We ran SevenNet-l3i5+D3(BJ) (machine-learned potential) on In3GaSe3S (space group Cm) and found that its lowest ω_opt(Γ) (< 0 if imaginary) is 31.47 cm⁻¹.